formula & space group & case & functional & remark & result \\
\hline
orthorhombic VAg$_{20}$Au$_{15}$ & Pmm2, orthorhombic & - & r2SCAN meta-GGA & - & volume per atom 17.3 Å³ per atom \\
monoclinic Cs$_{2}$Zn$_{3}$SnP$_{4}$ & Cm, monoclinic & (010) surface & band alignment (HSE06, as a correction to r2SCAN+rVV10) & a learned potential puts a cut that couldn't be used 0.06 J/m² lower & HSE06 min(CBO, VBO) vs. CdTe -2.32 eV; HSE06 hole injection barrier from CdTe at the lowest-energy surface -2.32 eV; HSE06 CBO vs. CdTe at the lowest-energy facet 1.56 eV \\
CaMn$_{2}$O$_{4}$ marokite & - & (100) surface & r2SCAN+U & with the H2O split & energy change upon H$_{2}$O adsorption on a metal or metalloid ion -1.13 eV; E$_{ads}$(H$_{2}$O) − E$_{ads}$(NH$_{3}$) on a metal or metalloid ion -0.30 eV \\
tetragonal PtSnO$_{4}$ & I4$_{1}$md, tetragonal & (301) surface & r2SCAN meta-GGA & may be polar & surface energy 1.84 J/m2 \\